{"formula": "monoclinic YOF (yttrium oxyfluoride)", "sg": "P21/c", "case": "substitutional hafnium on the yttrium site", "xc": "DFT-HSE06", "E(1+/0) - E_VBM [eV]": 5.78, "E_CBM - E(1+/0) [eV]": 0.87, "E(0/1-) - E_VBM [eV]": 5.99, "E_CBM - E(0/1-) [eV]": 0.67}
{"formula": "orthorhombic Sc3IrC4", "sg": "Immm", "case": "neutral carbon vacancy, C-rich chemical potentials", "xc": "DFT-r2SCAN", "unrelaxed defect formation energy [eV]": 1.88, "change in net magnetic moment [μ_B]": 0.0}